## HfCo3Si2 (P6/mmm)
r2SCAN results
volume per atom: 12.4 A^3/atom

## La2IrZn7 (P-4m2, No. 115)
r2SCAN results
volume per atom: 19.1 A^3/atom

## Sc3NbPd12 (P4/mmm, No. 123)
r2SCAN results
volume per atom: 15.6 A^3/atom

## Rh2TaSn (I4/mmm)
r2SCAN results
volume per atom: 16.1 A^3/atom

## Ba2Au5Al5 (Amm2, No. 38)
r2SCAN results
volume per atom: 21.4 A^3/atom

## K3TaO4 (Fmm2, No. 42)
r2SCAN results
volume per atom: 18.7 A^3/atom

## Ta5Rh (P4/mmm)
r2SCAN results
volume per atom: 17.2 A^3/atom

## Mg2Zr2Ti (I4/mmm)
r2SCAN results
volume per atom: 21.8 A^3/atom

## Ba4Pd4In (P4_2/n, No. 86)
r2SCAN results
volume per atom: 31.1 A^3/atom

## C10H8CdN6Se2 (P2_1/c, No. 14)
r²SCAN+rVV10 results
volume per atom: 12.4 A^3/atom

## Sr8As2N3 (C2/m, No. 12)
r²SCAN+rVV10 results
volume per atom: 28.9 A^3/atom

## YCuSnS3 (P2_1/m, No. 11)
r2SCAN results
volume per atom: 22.1 A^3/atom